Formula & Symmetry & Case & Functional & Remark & Result \\
\hline
SnHgAg$_2$Te$_4$(102) surface & I$\bar{4}$2m, No. 121 & slab: large & the study of adsorption in HSE06+D4 (starting from r2SCAN+rVV10's structures) & - & HSE06-D4 adsorption energy of CO -0.24 eV \\
niobium silicide NbSi & Cmcm & (111) surface & r2SCAN+rVV10 & - & surface energy σ 1.6 J/m² \\
potassium praseodymium molybdenum oxide KPrMo$_{2}$O$_{8}$ & C2/c & - & r²SCAN & - & bulk modulus K 66 GPa \\
hafnium arsenide Hf$_{7}$As$_{4}$ & C2/m & C$_{\mathrm{i}}$ defect & r²SCAN & - & binding energy for single-C insertion 0.43 eV; volume occupied by a single inserted C atom 4.7 Å^3; ΔM$_{tot}$ of the cell on adding one C atom -0.55 μ_B \\
Bi13O20 & I23 & - & r2SCAN+rVV10 & - & bulk modulus K 63 GPa \\
lithium vanadium sulfide Li$_{4}$VS$_{4}$ & Pnma & - & r2SCAN+rVV10 & the magnetic order is undecided & magnetic moment per atom 0.1 μ_B/atom \\
Cu5Ge2 & Cmcm & - & r²SCAN & - & ΔE$_{f}$ 0.1 eV/atom \\
Zr$_{3}$O$_{3}$N$_{2}$ & Cmcm & start: r²SCAN & GW (G0W0 from r2SCAN) & - & calculated band gap 4.3 eV \\